When a neutral In-on-N antisite in Mg6In2N in Fm-3m (72-atom cell) is calculated with TM, the density of states within about 0.4 eV of the Fermi level is 0.391 states/eV per atom.
When the point defect Mg_W in scheelite-type BaWO₄ in I4₁/a (25% Mg) is calculated with r2SCAN, the lattice constant c is 12.71 Å, the mean distance from the doped site to its 4 nearest neighbours is 2.014 Å and the change in volume per atom is -1.065 %.
We ran LDA on a two-dimensional structure of monoclinic Ga₂Se₅ in C2/m (1 layer) and found that its energy of formation is -0.3 eV/atom.
We ran PBEsol on the (11-20) surface of LaAlWO6 in P312 (7.6 Å film) and found that its electron affinity is 3.9 eV.
When the (111) surface of Ni6In2N in Fm-3m (4.3 Å film) is calculated with r2SCAN+rVV10, the density of states within about 0.2 eV of the Fermi level is 0.879 states/eV per atom.
We ran HSE06 on the (001) face of monoclinic PbAl₂TiO₆ in C2/c (8.3 Å film) and found that its calculated band gap is 3.6 eV.
We ran HSE06 on the point defect V_S⁰ (site 2 of 3) in monoclinic Mg₃Zn₃S₅Se in Cm (36-atom cell) and found that its calculated widest gap near the Fermi level is 2.961 eV and its calculated gap between filled and empty levels is 2.961 eV.
We ran r2SCAN on monoclinic Y₃Ga₂SnGe in Cm and found that its energy of formation is -0.8 eV/atom.
We ran PBEsol on tetragonal ScAlAs₂S₈ in P4̄ (remark: doubtful: the cell and its end members may not have kept one structure) and found that its energy of mixing from ScAsS4 and AlAsS4 in the I-4 structure is 14.12 meV/atom.
We ran PBEsol on a film with its surfaces parallel to the (110) planes of HfPt₂Au (about 12 Å thick) and found that its work function is 4.9 eV.
When the point defect Hg_Zn in tetragonal CdZnO₂ in P4̄m2 (1 in 8) is calculated with LC-ωPBE, the calculated widest gap near the Fermi level is 6.378 eV and the calculated gap between filled and empty levels is 6.378 eV.
We ran r2SCAN on tetragonal MgMn₂Rh₃ in P4/mmm and found that its density of states within about 0.2 eV of the Fermi level is 0.903 states/eV per atom, its spin polarisation near the Fermi level is 61.55 % and its largest spin moment on one atom is 3.772 μB.
We ran LDA on the (112̄0) face of rhombohedral Ga₃B₂P₃Sb₂ in R3m (5.6 Å film) and found that its electron affinity is 4.8 eV.
When a neutral Ba vacancy in BaCu4Se3 in Cmcm (32-atom cell) is calculated with r2SCAN, the mean outward shift of the defect site's first shell of neighbours is -0.007 Å and the largest shift of a host atom is 0.150 Å.
When tetragonal YAg₂GaAl in P4/nmm is calculated with r2SCAN, the energy of formation is -0.4 eV/atom.
When the point defect Pd_Ru in tetragonal SrRu₂GeP in I4mm (1 in 10) is calculated with optPBE-vdW (remark: doubtful: it includes the strain energy of another functional's geometry), the substitution energy is -0.3 eV.
We ran PBEsol on the point defect Caᵢ⁰ in tetragonal CaPtPdAl₂ in P4/nmm (30-atom cell, from the pure elements) and found that its defect formation energy is 2.6 eV.
When the (110) surface of Fe3Pt2Ni in P4/mmm (11.2 Å film) is calculated with HSE06 (remark: doubtful: it includes the strain energy of another functional's geometry), the surface energy is 1.9 J/m2.
When a two-dimensional structure of monoclinic Nb₃ReSe₈ in Cm (1 layer) is calculated with r2SCAN+D3(BJ), the calculated smallest direct gap is 0.453 eV.
When hexagonal YHfPt₄Ga₂ in P6̄m2 is calculated with r2SCAN, the volume is 18 Å³/atom.
When the point defect Mo_Hf (site 2 of 2) in rhombohedral Hf₂Zr₂WC₅ in R3m (1 in 6) is calculated with r2SCAN+SOC (remark: doubtful: the cells may differ in a second way, such as a distortion that only some of them made, so their differences needn't come from the stated change), the density of states within about 0.4 eV of the Fermi level is 0.245 states/eV per atom.
We ran r2SCAN on the point defect V_N⁰ (site 3 of 3) in rhombohedral Ga₂Al₂N₃P in R3m (32-atom cell) and found that its density of states within about 0.4 eV of the Fermi level is 0.141 states/eV per atom.
When the point defect O_F (4-fold site) in rhombohedral NaF₃ in R3̄m (1 in 24) is calculated with HSE06, the calculated widest gap near the Fermi level is 1.442 eV, the calculated gap between filled and empty levels is 1.327 eV, the net spin moment of the cell is 1 μB and the largest spin moment on one atom is 0.658 μB.
We ran BEEF-vdW on the point defect W_Co in D019 MoCo₃ in P6₃/mmc (1 in 18) and found that its density of states within about 0.4 eV of the Fermi level is 1.011 states/eV per atom, its spin polarisation near the Fermi level is -4.43 %, its net spin moment of the cell is 6.504 μB and its largest spin moment on one atom is 0.670 μB.
We ran SCAN+rVV10 on tetragonal Y₂PtAg in P4/mmm (remark: doubtful: it includes the strain energy of another functional's geometry) and found that its energy of formation is -0.9 eV/atom.
We ran r2SCAN on the point defect V_Si⁰ (next to 1 C) in orthorhombic GeSi₆C in Amm2 (64-atom cell) and found that its density of states within about 0.4 eV of the Fermi level is 0.124 states/eV per atom.
When the point defect Zn_Au in hexagonal Zr₄AuSnC₂ in P6̄m2 (1 in 4) is calculated with PBEsol, the density of states within about 0.4 eV of the Fermi level is 0.514 states/eV per atom.
When the (001) surface of CuPbAsO4 in P-1 (15.0 Å film) is calculated with HSE06, the electron affinity is 4.4 eV.
When orthorhombic HgZn₃SeTe₃ in Amm2 is calculated with r2SCAN+D3(BJ)-ATM, the calculated widest gap near the Fermi level is 0.487 eV and the calculated gap between filled and empty levels is 0.487 eV.
When orthorhombic K₇NaO₄ in Imm2 is calculated with PBEsol, the mean electron mass is 0.36 m_e.
When the point defect Cd_Zn in tetragonal HfZnAl₂ in P4/mmm (1 in 8) is calculated with PBEsol, the density of states within about 0.4 eV of the Fermi level is 0.264 states/eV per atom.
When a film with its surfaces parallel to the (010) planes of Ag₅Sn (about 9 Å thick ({110} on the underlying cubic axes), with Cu for the outermost Ag) is calculated with PBEsol, the mean distance to the nearest neighbour is 2.587 Å, the height between the outermost atoms is 6.396 Å and the distance from a replaced site to the nearest atom of the rest of the film is 2.555 Å.